[PET-OMAD-S (machine-learned potential)] Zn4In3MgCa2 (C222): volume = 21.6 Å³ per atom
[MACE-MPA-0 (machine-learned potential)] IrNbGe (P-6m2): lowest optical phonon at the zone centre (negative if imaginary) = 99.26 cm⁻¹
[OFR2] BaCuZn2 (R3m): volume = 22.7 Å³ per atom
[rVV10] TiSnTe4 (P2/m), at 1.5 GPa (remark: without LO-TO splitting): top optical phonon = 232 cm⁻¹